{"compound": "clean InN(000-1) with a 2×2 In-adatom reconstruction", "system": "reaction NH3(g) → NH2* + H* (dissociative adsorption; NH2 goes to the In adatom and H to the N rest atom) at an adatom and the nearest rest atom (bare In and bare N), surface supercell of 1.30 nm²", "method": "r2SCAN+rVV10", "d(N–In) at the TS (bond formed) [Å]": 2.27, "d(H–N) at the TS (bond formed) [Å]": 1.41, "TS bond length of the N–H bond that is cleaved [Å]": 1.26, "lower-bound estimate of the transition structure's imaginary frequency [1/cm]": 1151}